At the HSE06+D3 level, S (C2221) (-1.5% biaxial strain in the (001) plane) shows a lattice parameter a of 5.341 Å, a b lattice parameter of 8.382 Å, a c lattice constant of 4.877 Å, a ρ of 1.950 g/cm3, an average nearest-neighbor distance of 2.003 Å and a shortest S nearest-neighbour distance of 2.003 Å. Measurements on unstrained S (phase not stated) find a density of 2 g/cm³ (293 K, roll sulfur).
According to DFT (r2SCAN), SnZnCu₂S₄ (I4̄2m, #121) (under uniaxial strain of +0.75% in the [100] direction) has a strain energy per atom of 0.187 meV per atom and a σ (uniaxial, tension positive) of 0.401 GPa.
At the DFT (PBEsol) level, Cd₆S₃SeTe₂ (P3m1, #156) shows a shear modulus (VRH average) of 15.07 GPa, a modulus of elasticity (Hill average) of 41.13 GPa, a stiffness matrix element C11 of 71.70 GPa, a stiffness matrix element C12 of 42.75 GPa, a stiffness matrix element C13 of 36.01 GPa and a stiffness matrix element C33 of 82.07 GPa.
At the DFT (r2SCAN) level, CoGe₂ (Pnnm, #58) shows a ρ of 7.548 g/cm3, an average nearest-neighbor distance of 2.362 Å, a lattice parameter a of 5.664 Å, a b lattice parameter of 5.766 Å, a c lattice constant of 2.751 Å and an average distance from the Co site to its 6 nearest neighbors of 2.374 Å. In the lab, CoGe2 (face-centered orthorhombic) shows a density of 7.5 g/cm³.